Calculated properties

amorphous HfO2 with 6.7 OH per nm², (cyclopentadienyl)tris(dimethylamido)zirconium adsorbed on a full inhibitor layer of (dimethylamino)trimethylsilane (bound by SiMe3(NMe2) + H* → SiC3H9* + C2H7N; 2.5 per nm²), 1.19 nm² cell
functional: transition-state theory on HSE06-D3(BJ)//r²SCAN+rVV10
remark: not checked against measurements; one patch of a glass that a learned potential made; with estimated vibrations
molecular desorption activation energy from the local Arrhenius slope at 250 °C: 0.78 eV
log10 of the rate constant for non-dissociative desorption in s⁻¹ at 150 °C: 9.7
log10 of the rate constant for non-dissociative desorption in s⁻¹ at 250 °C: 11.5
log10 of the rate constant for non-dissociative desorption in s⁻¹ at 350 °C: 12.7